First-principles data

| crystal | space group | case | functional | remark | result | observed |
|---|---|---|---|---|---|---|
| monoclinic Au3CuSn4 | C2/m | biaxial ε_∥ = +1%, (001) plane | r2SCAN | - | maximum first-shell bond length around gold 2.950 Å; strain component in the direction normal to (001) -1.109 % | - |
| orthorhombic Pb4SSeTe2 | Pmm2 | biaxial ε_∥ = -0.8%, (001) plane | PBEsol | doubtful: the gap is so narrow that the bands may be inverted | directional harmonic mean hole mass ⟨1/m_h*⟩⁻¹ 0.092 m_0 | - |
| trigonal AlN6Sc2Y3 | P3m1 | ordering with P3m1 symmetry, 7% of pairs unlike | LDA | - | density of states N(E) averaged over approximately E_F ± 0.4 eV 0.041 states/eV per atom | - |
| triclinic As2GaIn5P4 | P1 | uniaxially strained by -3% along [010] | HSE06@PBE | - | calculated smallest valence-to-conduction band gap at the same k-point 1.079 eV | - |
| orthorhombic Mo2ReS8Ta | Pmm2 | - | PET-OMAD-S+D3(BJ) (machine-learned potential) | - | enthalpy of formation -1.07 eV atom⁻¹ | - |
| monoclinic GeO6SiSn | P2 | - | MACE-MPA-0 (machine-learned potential) | without LO-TO splitting | highest optical phonon frequency at Γ 1029 1/cm | - |
| orthorhombic CdPbPt | Imma | - | PBE | - | mean atomic volume 22.7 A^3/atom | - |
| LiI | Fm-3m | -1% biaxial strain in the (001) plane | PBEsol | - | calculated smallest valence-to-conduction band gap at the same k-point 4.388 eV | unstrained LiI (NaCl structure, Fm-3m): band gap = 6.1 eV |
| monoclinic Ni2PdPtSi4 | Pm | biaxial ε_∥ = +1.6%, (001) plane | PBEsol | - | lattice parameter a 5.442 Å; unit-cell edge length b 3.491 Å; cell length c 5.712 Å; density ρ 8.128 g/cc; average nearest-neighbor distance 2.347 Å; min. Ni–1NN distance 2.341 Å | - |
| tetragonal Al2FeMn | P4/mmm | uniaxially strained by -1.5% along [100] | optB86b-vdW | - | calculated electronic band gap 0.00 eV | - |
| ReS4Ta | - | 2D slab | PBE | - | E_vac − E_VBM 5.64 eV | - |
| rhombohedral F6WZn | R-3 | - | PBEsol | - | density ρ 5.763 g/cc; average nearest-neighbor distance 1.972 Å; lattice parameter a 5.058 Å; cell length c 14.17 Å; avg. NN distance at the W site (6 neighbors) 1.963 Å | - |
| CuPt-ordered AlAs2Ga | - | uniaxially strained by -1.5% along [0001] | HSE03 | - | calculated smallest valence-to-conduction band gap at the same k-point 1.558 eV | - |
| tetragonal MgO2Zn | P4mm | uniaxially strained by -0.75% along [001] | PBEsol | - | mean atomic volume 9.5 A^3/atom | - |
| tetragonal HfSe4Zr | P-4m2 | - | PBEsol | - | calculated smallest valence-to-conduction band gap at the same k-point 0.249 eV | - |
| trigonal HfN3TaTi | P-3m1 | ordering with P-3m1 symmetry, 0% of pairs unlike | MACE-MPA-0 (machine-learned potential) | - | enthalpy of formation -1.51 eV atom⁻¹ | - |
| orthorhombic Ca2GeIn | Fmmm | - | PBE | - | density ρ 4.266 g/cc; average nearest-neighbor distance 3.084 Å; lattice parameter a 8.634 Å; unit-cell edge length b 9.732 Å; cell length c 9.916 Å; avg. NN distance at the In site (10 neighbors) 3.236 Å | - |
| rhombohedral Al2CdO6Zn2 | R3m | - | PBE | - | directional harmonic mean hole mass ⟨1/m_h*⟩⁻¹ 1.278 m_0 | - |
| monoclinic Ni3Pd2PtSi3 | Pm | biaxial ε_∥ = -2%, (001) plane | PBE | - | lattice parameter a 6.160 Å; unit-cell edge length b 3.331 Å; cell length c 6.379 Å; density ρ 9.488 g/cc; average nearest-neighbor distance 2.339 Å; min. Pd–1NN distance 2.313 Å | - |
| Zr3CN2 | C2/m | C2/m order with 56% unlike pairs | rSCAN | - | density of states N(E) averaged over approximately E_F ± 0.4 eV 0.267 states/eV per atom | - |
| rhombohedral AgAu3O2 | R-3m | biaxial ε_∥ = -0.75%, (0001) plane | PBEsol | - | lowest optical phonon frequency at Γ (imaginary shown as negative) 64.01 1/cm | - |
| orthorhombic Cs2I6PbSn | Pmc21 | biaxial ε_∥ = +0.75%, (001) plane | PET-OMAD-S+D3(BJ) (machine-learned potential) | - | mean atomic volume 40.0 A^3/atom | - |
| rhombohedral Al2NP | R3m | biaxial ε_∥ = -1%, (0001) plane | PBE+D3(BJ) | - | lattice parameter a 3.410 Å; cell length c 17.45 Å; density ρ 2.806 g/cc; average nearest-neighbor distance 2.018 Å; min. Al–1NN distance 1.898 Å; maximum first-shell bond length around aluminum 2.035 Å | - |
| triclinic Pd3PtS4Se4 | P-1 | under biaxial strain of +3% in the (001) plane, other dimensions fixed | PBEsol | - | ⟨σ_∥⟩ (tension positive) 5.728 GPa | - |
| trigonal GaIn2N3 | P3m1 | shear strain of +3% between the [1-100] and [0001] directions | PBE0@PBE | - | calculated electronic band gap 1.71 eV | - |
| TiNiSi2 | P4/mmm | - | PBE | - | lattice parameter a 3.812 Å; cell length c 3.537 Å; density ρ 5.258 g/cc; average nearest-neighbor distance 2.600 Å | - |
| triclinic Ga3In5O12 | P1 | biaxial ε_∥ = -1%, (001) plane | PBE | doubtful | directional harmonic mean hole mass ⟨1/m_h*⟩⁻¹ 3.008 m_0 | - |
| monoclinic IrNiSi2Ti2 | P21/m | uniaxially strained by +1.5% along [001] | PBE | - | mean atomic volume 14.0 A^3/atom | - |
| orthorhombic IrO4Sn | Cmmm | biaxial ε_∥ = +1%, (100) plane | PBE | - | total magnetic moment per atom 0.09 μB/atom | - |
| cubic CNb | Fm-3m | keeping the HfC lattice | PET-OMAD-S (machine-learned potential) | - | longitudinal wave velocity of the polycrystalline aggregate 6.819 km s⁻¹; aggregate shear-wave velocity V_S 3.837 km s⁻¹; Debye temperature (elastic) 551.4 K | unstrained CNb (NaCl type, Fm-3m): Debye temperature = 637 K (298 K, diffraction, X-ray Debye-Waller factors) |
| tetragonal Fe2Pd | I4/mmm | - | PBE | - | density of states N(E) averaged over approximately E_F ± 0.2 eV 0.802 states/eV per atom; average electron speed at the Fermi level 3.513 10⁵ m/s; spin polarization near the Fermi level -59.39 %; largest local magnetic moment (spin contribution) 2.719 μ_B | - |
| rock salt BrRb | - | - | PBE | - | electron effective mass m* 0.39 m_0 | - |